First-principles data

Q: What does ωB97M-V/SMD//B3LYP-D4 give for the second transition state in the aqueous oxidation of the Si-Sb bond of SiH2(OH)-SbH2 (a cluster model of antimony-doped silicon) by peracetic acid (3 further explicit waters, etchant at 1 mol/L, multistep oxidation; at this point: Sb-O forms, Si-Sb breaks, O-O breaks and 2 H transfers)?
A: The Si–Sb(leaving group) Wiberg bond index is 0.77, the intrinsic atomic orbital partial charge on the central silicon atom is 0.95 e and the charge of the departing Sb atom in the intrinsic atomic orbital basis is 0.10 e.